DFT results

| Crystal | Symmetry | Case | Theory | Hole effective mass (harmonic mean over directions) [m0] | Strain energy Es [meV atom⁻¹] | Longitudinal stress in uniaxial tension (+) or compression (−) [GPa] |
|---|---|---|---|---|---|---|
| Al4GaInP6 | C222, #21 | -0.75% strain applied along the [010] axis | PBEsol | 0.301 | 0.296 | -0.568 |